With DFT (r2SCAN), we obtain for La₂InAl (Fm3̄m) a density of 5.92 g/cm³, an energy above competing phases of 65 meV/atom, a cohesive energy of 3.96 eV/atom and a states at Fermi level of 0.34 per eV per atom.